- Ta2AlC (P63/mmc), Sn migration by the vacancy mechanism, on Al's site, paired with a vacancy of Al: r²SCAN magnetic moment of Sn (in the lowest state) 0 μB, relaxation volume (in the lowest state) 3.4 Å³, shortest Sn-Ta distance (in the lowest state) 2.81 Å, shortest Sn-Al distance (in the lowest state) 3.02 Å
- clean amorphous HfO2 after replacing O with 2 F at 10.0 nm⁻², recoil ejection of HfF from the surface, kick along the outward normal to the group HfF as a whole with ligands that it shared with its neighbours, which has 3 Hf-O, 2 Hf-F and 1 F-Hf bonds to the surface and whose Hf lies 3.39 Å below the highest atom, 1.19 nm² cell at 0 K: r2SCAN+rVV10 on r2SCAN geometries (remark: not checked against measurements; a learned potential made the glass) frozen-atom removal energy (to take neutral HfF far away with every atom frozen) 21.05 eV
- (100) face of bare copper, ordered monolayer of the sulfonic acid C4H10O3S (R-SO3H → RSO3* + ½ H2, R = butyl), 3.94 molecules per nm², 1 per cell: optB88-vdW on rev-vdW-DF2 geometries (remark: not checked against measurements) reaction energy per molecule (from the uncoated surface and the gas, negative if favourable) -1.86 eV
- As substituting for Si at the Σ9 (221)[1-10] symmetric tilt grain boundary in diamond-cubic Si, charge +1, one solute atom per 1.33 nm²: DD-PBE0 (remark: not checked against measurements; no finite-size charge correction) segregation energy from a substitutional site in bulk Si (negative if bound) (most stable site) -0.12 eV